DFT results

We ran PET-OMAD-S (machine-learned potential) on Ni6In5Sn in R32, rhombohedral (shear strain of +0.75% between the [0001] and [1-100] directions) and found that its lowest q = 0 optical phonon frequency ν_opt (minus sign if imaginary) is 56.22 cm-1.
When anti-NiAs-type NbN (uniaxially strained by +1.6% along [0001]) is calculated with HSE12, the lowest q = 0 optical phonon frequency ν_opt (minus sign if imaginary) is 176.6 cm-1.